First-principles data

compound, space group, case, theory, lowest optical-branch frequency at the BZ center (negative for an imaginary mode) [cm⁻¹]
rhombohedral bismuth telluride, "R3̄m, rhombohedral", -3.6% axial strain in the [11̄00] direction, PET-OMat-S+D3(BJ) (machine-learned potential), 37.06